the reaction Rh(Me-amd)(CO)2* + O* → Rh(CH3NC(CH3)NCH2)(CO)2* + OH* on Rh(111) precovered with 10.2 O per nm² (1.57 nm² cell, Me-amd: N,N'-dimethylacetamidinate) was studied in harmonic transition-state theory on optB88-vdW//rev-vdW-DF2 (remark: the same calculation in rev-vdW-DF2 missed its lab check on clean surfaces' barriers; the barrier may be too high, as the path starts above the reactants' lowest state; may be too fast, as any rise to the separated fragments isn't counted), where its base-10 logarithm of the per-site forward rate constant in s⁻¹ at 200 °C and unit coverages equals 3.6, its base-10 logarithm of the per-site forward rate constant in s⁻¹ at 300 °C and unit coverages equals 5.6 and its base-10 logarithm of the per-site forward rate constant in s⁻¹ at 400 °C and unit coverages equals 7.0. Within r²SCAN, an H atom (of a hydroxyl; nearest O at 0.972 and 2.17 Å; its O has Zn at 2.06 Å (which has 4 O), In at 2.21 Å (5 O), In at 2.46 Å (6 O)) at an O vacancy holding two H (charge +2; as one H on metal and a hydroxyl; the missing O was bonded to 3 In; nearest metals In at 2.0 Å, In at 2.1 Å, In at 2.3 Å, Zn at 3.4 Å and In at 3.6 Å) in amorphous In-Zn-O with In:Zn = 5:1 (remark: such values missed their lab check, which had only other elements; a learned potential made the glass) is found to have a C_Q(²H) of 0.281 MHz and a quadrupole asymmetry parameter η of 0.06. Within DD-PBE0 on HSE06 geometries, the fluorine–silicon complex (F<sub>O</sub>–Si<sub>Hf</sub>) in hafnon (HfSiO<sub>4</sub>) (charge +2, spin 1/2, about C1 symmetry, nucleus: F with 1 Si at 1.64 Å and 1 Hf at 2.47 Å, part of the defect, 2.82 Å from the atom with the most spin) is found to have an isotropic ¹⁹F hyperfine coupling constant of -8.15 MHz, an anisotropic hf coupling A<sub>aniso</sub> of ¹⁹F (A∥ = A<sub>iso</sub> + 2A_aniso) of 2.83 MHz and a local spin population from Voronoi analysis of -0.001 electrons. the step TiCl<sub>4</sub>* + SiCl<sub>3</sub>* → TiCl<sub>3</sub>* + SiCl<sub>4</sub>* on the Si/Ti-terminated (131) facet of C54-TiSi<sub>2</sub> (axes a < b < c) was studied in harmonic transition-state theory on optB88-vdW//rev-vdW-DF2 (remark: the same calculation in rev-vdW-DF2 missed its lab check on barriers; further bonds break past the saddle), where its base-10 logarithm of the per-site forward rate constant in s⁻¹ at 200 °C and unit coverages equals -2.1, its base-10 logarithm of the per-site forward rate constant in s⁻¹ at 300 °C and unit coverages equals 0.5, its base-10 logarithm of the per-site forward rate constant in s⁻¹ at 400 °C and unit coverages equals 2.3 and its log10(k<sub>rev</sub>/s⁻¹) at 300 °C, per site at unit coverages equals 12.1. Within RPBE at r2SCAN's lattice, C on Al's site next to Ga on Al's site in α-Al2O3 (R-3c) (charge +3, C1 symmetry) is found to have an average distance between the defect C atom and 3 neighboring O atoms of 1.304 Å. Within r2SCAN+rVV10, the etch step (*Ge)2(*GeH)GeCl + HCl(g) → (*Ge)(*GeH)GeCl2 + *GeH (HCl breaking the Ge-Ge back bond) on germanium (100) surface in the 2×1 reconstruction with one hydrogen atom at each end of every dimer (computational cell spanning 1.28 nm² in the surface plane) is found to have a newly formed Ge–Cl bond distance in the product state of 2.19 Å and a newly formed Ge–H bond distance in the product state of 1.54 Å. The reaction H* + H* → H2(g) (recombinative desorption) at two bonded surface atoms (Ga-H and As-H) on otherwise bare GaAs(110) with its in-plane lattice constants changed by −3.0% (cell cross-section 1.27 nm² parallel to the surface) was studied in ωB97M-V//r2SCAN+rVV10 (remark: not checked against measurements), where its reaction energy with products at infinite separation equals 0.19 eV, its energy of reaction to the adsorbed products (desorption not included) equals 0.08 eV and its energy cost of desorbing the gaseous product from the surface equals 0.11 eV. Within RPBE on rescaled r2SCAN geometries, a freestanding 0.91-nm-thick (112)-oriented thin film of Al<sub>3</sub>Ti (No. 139) (Al3Ti-type (D0₂₂), 4 atomic layers, at 300 K, current direction [1-10]) (remark: not checked against measurements; functionals differ widely on its moments) is found to have a width-normalized ballistic conductance at ΔE<sub>F</sub> = -0.2 eV of 6.34 G₀/nm, a width-normalized ballistic conductance at ΔE<sub>F</sub> = -0.1 eV of 5.51 G₀/nm, a width-normalized ballistic conductance at ΔE<sub>F</sub> = +0.1 eV of 4.08 G₀/nm and a width-normalized ballistic conductance at ΔE<sub>F</sub> = +0.2 eV of 4.25 G₀/nm. Within rev-vdW-DF2, the band of the symmetric N-C stretch of CH3 bonded to N (mixed with the N-N stretch of NH bonded to Hf and N; one mode per cell) at the reacting site after the step O-HfCl3* + Me2NNH2 → O-HfCl2(NHNMe2)* + HCl (earlier: HfCl4 binds at O-H and loses Cl as HCl) on hydroxylated (101) face of α-cristobalite SiO<sub>2</sub> with 4.9 OH nm⁻² present as single silanols (cell covering 1.6 square nanometres) (remark: such values missed their lab check in r2SCAN+rVV10; the product may have lower forms) is found to have a ν̃_harm of 806 1/cm. Within transition-state theory on PBEsol with r2SCAN+rVV10's prefactor, an isolated Co adatom on Ag(111) under 1.5% biaxial tensile strain (remark: not checked against measurements; only a scale, as the barrier is under 3 kT) is found to have a hop frequency per pathway in the easiest direction at 25 °C of 1.4e+11 s⁻¹, a hop frequency per pathway in the easiest direction at 100 °C of 2.4e+11 s⁻¹, a hop frequency per pathway in the easiest direction at 250 °C of 4.4e+11 s⁻¹ and a hop frequency per pathway in the easiest direction at 400 °C of 6.3e+11 s⁻¹. Within HSE06 ΔSCF, a Si atom (bonded to 1 N at 1.80 Å and 3 Si at 2.29 to 2.45 Å; 1.0 Å from the defect's centre; 1.3 Å into the amorphous Si4O5N2 from the interface) at an N vacancy (charge -1; 1.6 Å into the amorphous Si4O5N2 from the interface) in a stack of Si<sub>4</sub>O<sub>5</sub>N<sub>2</sub>/Si(001) (remark: atoms' shifts narrowly missed their lab check; one small model of the interface; the frozen core made Si's shifts 12% too large in test molecules; not converged with the cell's size) is found to have a change in the same atom's Si 2p binding energy on introducing the defect of -2.12 eV. Within r2SCAN on HSE06 geometries, the beryllium–calcium complex (Be<sub>Al</sub>–Ca<sub>Al</sub>) in AlN (charge -1, spin 1/2, about C1 symmetry, nucleus: Ca with 5 N at 2.18 to 2.92 Å, part of the defect, 2.21 Å from the atom with the most spin) (remark: the isotropic part lacks core polarization) is found to have a ⁴³Ca Fermi-contact hyperfine constant of -20.8 MHz and an anisotropic ⁴³Ca hyperfine constant b (A∥ = a + 2b) of -7.77 MHz. A surface Si atom (bonded to 3 N, and to O of the adsorbate; 0.2 Å below the adsorbate-free surface's top heavy atom) beside reacted Mo(CO)6 (split into C5MoO5 (on N and Si) and CO (on N and Si)) on adsorbate-free β-Si<sub>3</sub>N<sub>4</sub>(0001) (adsorbed at an areal density of 0.67/nm²) was studied in r2SCAN on r2SCAN+rVV10 geometries (remark: the surface is metastable, as it has a lower form; other products may be lower), where its ground-state partial charge on Si from Bader analysis equals 3.10 e and its Si Bader charge (core-hole state, incl. hole charge) equals 3.07 e. Within GGA-PBEsol, the oxygen–vacancy complex (O<sub>i</sub>–Va<sub>Ca</sub>) in Al<sub>2</sub>Ca (No. 227) (remark: not checked against measurements) is found to have a formation energy relative to the most stable O site in the extreme Al-rich limit, where a native defect has zero formation energy of 0.72 eV, a formation energy relative to the most stable O site in the extreme Ca-rich limit, where a native defect has zero formation energy of 2.73 eV and a defect formation energy relative to the lowest-energy O site, with chemical potentials halfway between their extremes of 1.73 eV. A Zn atom (bonded to 4 O; 3.83 Å from the defect) at interstitial H (charge +1; as a hydroxyl; nearest metals Zn at 2.3 Å, Zn at 2.4 Å, Zn at 2.5 Å, Zn at 2.6 Å and Zn at 3.1 Å) in amorphous In-Zn-O with In:Zn = 1:5 was studied in LAK on r2SCAN geometries (remark: such values missed their lab check; a learned potential made the glass), where its zinc-67 quadrupolar coupling C_Q equals 24.8 MHz. Within ωB97X-V, gaseous Ru(C2H5)(CH3)(CO)2 is found to have a μ<sub>tot</sub> of 2.92 D. Within r2SCAN+rVV10, AlGaSe<sub>2</sub>Te in a single α-In<sub>2</sub>Se<sub>3</sub>-type layer with bottom-up stacking Se, Al, Te, Ga, Se (polar form = fourfold metal below, reversed form = fourfold metal above, evaluated at the polar form's lattice) (remark: not checked against measurements; the polar form is unstable) is found to have a step in the planar-averaged electrostatic potential, upper vacuum minus lower of 1.405 V. Within HSE, O-site F in amorphous In-Ga mixed oxide ([In]:[Ga] = 1:2) (O site with Ga–O = 1.83 Å and In–O = 2.06, 2.15 Å before defect formation, E<sub>F</sub> = E<sub>CBM</sub>, chemical potentials from ½F<sub>2</sub> and ½O<sub>2</sub>) (remark: a learned potential made the glass; not checked against measurements; one site in one model; it settled at another place or with other bonds; includes a lasting rearrangement of the glass) is found to have a charged-state formation energy (q = +1) of -0.48 eV. Within HSE06 ΔSCF on r2SCAN+rVV10 geometries, a Si atom (in Cl3Si; bonded to 3 Cl, and to O of the surface) of reacted SiCl4 (split into Cl3Si (on O) and Cl (on Hf)) on amorphous HfO2 with 6.7 F per nm² (coverage 0.84 per nm²) (remark: not checked against measurements; one small patch, and a learned potential made the glass; the surface is metastable, as it has a lower form; other products may be lower) is found to have a ΔBE(Si 2p3/2) vs. gas-phase SiCl<sub>4</sub> (reference Si bonded to 4 Cl) of -1.18 eV. gaseous In(CF3)2 (name: bis(trifluoromethyl)indium) was studied in G0W0@ωB97X-D3(BJ)//ωB97X-D3(BJ) (remark: not checked against measurements), where its binding energy of the occupied level numbered 7 from the HOMO, degenerate sets counted once equals 15.6 eV, its binding energy of the occupied level numbered 8 from the HOMO, degenerate sets counted once equals 16.6 eV, its binding energy of the occupied level numbered 9 from the HOMO, degenerate sets counted once equals 18.8 eV, its binding energy of the occupied level numbered 10 from the HOMO, degenerate sets counted once equals 19.2 eV, its binding energy of the occupied level numbered 11 from the HOMO, degenerate sets counted once equals 19.8 eV and its binding energy of the occupied level numbered 12 from the HOMO, degenerate sets counted once equals 23.0 eV. cation–anion codoped Pca2₁ Hf<sub>0.5</sub>Zr<sub>0.5</sub>O<sub>2</sub> (Gd on 12.5% of cation sites, F on 6.25% of anion sites) (0 GPa, one Hf<sub>14</sub>Zr<sub>14</sub>Gd<sub>4</sub>O<sub>60</sub>F<sub>4</sub> quasirandom supercell, spatially uniform +P to −P switching, tetragonal pathway) was studied in r²SCAN (remark: not checked against measurements; the tetragonal structure is distorted), where its switching barrier E<sub>b</sub> equals 54.7 meV per formula unit, its energy difference between the reversed and initial states at fixed dopant positions equals 14.8 meV per formula unit and its ½ΔP on switching, c-axis component equals 45.3 μC/cm2. C on As's site at the B core of the 90° Shockley partial in BAs (F-43m) (Burgers vector 1/6⟨112⟩, line along ⟨110⟩, glide plane (111), core structure: glide set, with the double-period reconstruction, one defect per 13.5 Å of line) was studied in HSE06 on r2SCAN geometries (remark: not checked against measurements), where its thermodynamically stable defect charge state at the core, midgap Fermi level equals -1 e and its ground-state charge of the defect in bulk material away from the dislocation, E<sub>F</sub> at the middle of the band gap equals -1 e. the reaction (CH3)2NNH2* → N(CH3)2* + NH2* on Ru(0001) precovered with 1.3 cod per nm² (1.59 nm² cell, cod: 1,5-cyclooctadiene) was studied in optB88-vdW//rev-vdW-DF2 (remark: the same calculation in rev-vdW-DF2 missed its lab check on clean surfaces' barriers; the clean surface's cell may differ in width), where its transition-state destabilisation relative to the clean surface, both energies referenced to the gas (positive = less stable) equals 0.28 eV. a stepped W(110) surface with a single Au adatom at a close-packed step was studied in transition-state theory on r2SCAN+rVV10 (remark: this method missed its lab check on barriers; the slab's magnetism may be an artefact), where its hop frequency per pathway for crossing the descending step at 25 °C equals 3.4e+08 s⁻¹, its hop frequency per pathway for crossing the descending step at 100 °C equals 1.7e+09 s⁻¹, its hop frequency per pathway for crossing the descending step at 250 °C equals 1e+10 s⁻¹ and its hop frequency per pathway for crossing the descending step at 400 °C equals 2.9e+10 s⁻¹. The substitutional Al-Cl pair (both on Mo sites) in Mo (No. 229) (108 atoms in the defect-free supercell) was studied in r²SCAN, where its Al–Cl separation in the most stable configuration found equals 4.15 Å. Pd on Ir's site in IrSi (Pnma) (rich limits set by the pure elements or spontaneous vacancies, ignoring other compounds) was studied in r²SCAN (remark: not checked against measurements), where its heat of solution of bulk palladium at the Ir-rich limit equals -0.02 eV and its heat of solution of bulk palladium at the Si-rich limit equals -1.48 eV. The reaction H2 → H* + H* (dissociative adsorption) on clean GaN(10-10) (cell cross-section 0.99 nm² parallel to the surface) was studied in transition-state theory on r2SCAN+rVV10 (remark: this method missed its lab check on barriers), where its log10 of the rate in s⁻¹ per unoccupied site for gas-phase reactant at 1 Torr crossing the barrier at 100 °C equals 3.9, its log10 of the rate in s⁻¹ per unoccupied site for gas-phase reactant at 1 Torr crossing the barrier at 200 °C equals 3.8, its log10 of the rate in s⁻¹ per unoccupied site for gas-phase reactant at 1 Torr crossing the barrier at 300 °C equals 3.7 and its log10 of the rate in s⁻¹ per unoccupied site for gas-phase reactant at 1 Torr crossing the barrier at 400 °C equals 3.7. Within r²SCAN, vacancy-assisted calcium migration in MoN (No. 62) (on the Mo site, paired with a V_Mo, axes b < c < a) (remark: not checked against measurements; the perfect host can distort, which makes this less sure; a structure wasn't relaxed in its final electronic state; activation energies built on it missed their lab check) is found to have an E<sub>m</sub> along [010] of 3.20 eV, an upper-bound migration barrier for diffusion in the (100) plane of 3.35 eV, an E<sub>m</sub> (3D), upper bound of 3.64 eV and a highest transition-state energy among the impurity hops, referenced to the ground-state impurity–vacancy complex of 0.65 eV. Within ωB97M-V//ωB97X-D3(BJ), the vapor-phase protonolysis of Ir(acac)(cod) with H<sub>2</sub>O<sub>2</sub>, yielding Ir(OOH)(cod) + 4-hydroxypent-3-en-2-one (Hacac: acetylacetone (enol), acac: acetylacetonate, cod: 1,5-cyclooctadiene) (remark: this method missed its lab check on activation energies; the saddle lies below the separated products) is found to have a ΔH‡(298 K) relative to separated reactants on the singlet surface of 35.1 kJ mol⁻¹. Within PBEsol on r2SCAN geometries, an additional silver atom in the amorphous Zn<sub>2</sub>SiO<sub>4</sub> matrix (q = +1, E<sub>F</sub> = E<sub>g</sub>/2 above the VBM, average of the lowest-energy sites of all cells) (remark: not checked against measurements; a learned potential made the glass; the glass settled further in some cells) is found to have an E<sub>sol</sub> vs. bulk Ag of 0.50 eV and an E<sub>sol</sub> vs. isolated Ag atom of -2.59 eV. Within HSE06 on r2SCAN geometries, an O atom (bonded to 1 In and 2 Ga; to 2 In and 2 Ga without the defect; 3.47 Å from the defect) at interstitial H (charge -1; as a hydroxyl; nearest metals In at 2.4 Å, In at 2.5 Å, In at 2.5 Å, In at 2.9 Å and Ga at 3.2 Å) in amorphous In-Ga oxide (In:Ga = 2:1) (remark: such values missed their lab check; a learned potential made the glass; it may ionize in a larger cell; metals trap two of the electrons, and in HSE06 such forms are almost never as stable as charge +1; includes a lasting rearrangement of the glass) is found to have a C_Q (e²qQ/h) of ¹⁷O of -4.32 MHz. The calcium–vacancy complex (Ca<sub>Ga</sub>–Va<sub>Ga</sub>) in β-Ga<sub>2</sub>O<sub>3</sub> (charge -1, spin 1/2, on the Ga site with 4 O at a mean 1.84 Å and the Ga site with 6 O at a mean 2.00 Å, about C1 symmetry, nucleus: Ga with 5 O at 1.87 to 2.05 Å, 3.85 Å from the atom with the most spin) was studied in HSE, where its ⁶⁹Ga quadrupole coupling constant equals 30.3 MHz, its η equals 0.34, its local spin population from Voronoi analysis equals 0.001 electrons and its d-projected spin magnetization within the atom's PAW sphere equals 0.001 electrons.